DFT results

Task: estimate the r2SCAN meta-GGA result for a neutral V_Li center (site 2 of 3) in BiLi3O4 [P2/c] (32-atom host supercell).
Answer: average nearest-neighbor outward relaxation at the defect site 0.114 Å and largest displacement of a host atom 0.261 Å